DFT results

Ag₁₂Au₄Te₇Se in No. 155 was studied in r2SCAN meta-GGA, where its magnetic moment per atom equals 0.00 μB/atom.
Y₂Tc₂O₇ in No. 227 was studied in HSE06 hybrid DFT, where its magnetic moment per atom equals 0.00 μB/atom.
Within r²SCAN+rVV10, SnVO₃F in No. 14 is found to have a magnetic moment per atom of 0.00 μB/atom.
Within r2SCAN meta-GGA, Sr₅C₂Te in No. 25 is found to have a magnetic moment per atom of 0.00 μB/atom.
Within r2SCAN meta-GGA, CrGa₄Ge in No. 87 is found to have a magnetic moment per atom of 0.00 μB/atom.
Within r2SCAN meta-GGA, GeWO₄ in No. 52 is found to have a magnetic moment per atom of 0.00 μB/atom.
Cu3ZrO5 in P21 was studied in r2SCAN meta-GGA, where its magnetic moment per atom equals 0.00 μB/atom.
Within vdW-DF-cx, V₂MoSe₆ in No. 194 (remark: the magnetic order is undecided) is found to have a magnetic moment per atom of 0.19 μB/atom.